Computed values

Crystal	Symmetry	Theory	Result
NaLa(SeO3)2	P21/c	r²SCAN	main component V_zz of the EFG tensor at Na 1.01 ×10²¹ V/m²; EFG asymmetry parameter η at the Na site 0.90; Na NQCC (absolute value) 2.53 MHz; position of the highest-frequency peak in the sodium NQR spectrum 1.43 MHz; main component V_zz of the EFG tensor at La 7.67 ×10²¹ V/m²; EFG asymmetry parameter η at the La site 0.40
TiCoPdZn	P4mm	r²SCAN	main component V_zz of the EFG tensor at Zn -1.99 ×10²¹ V/m²; EFG asymmetry parameter η at the Zn site 0.00; Zn NQCC (absolute value) 5.87 MHz; position of the highest-frequency peak in the zinc NQR spectrum 1.76 MHz
DyRh4B4	P42/nmc	r²SCAN	shear modulus μ 103 GPa; elastic modulus 270 GPa; Poisson ratio 0.32; ρ 9.84 g/cm3; bulk modulus 245 GPa; universal anisotropy index A^U 0.43
BaAl3	P63/mmc	r²SCAN	N(E_F) 0.79 per eV per atom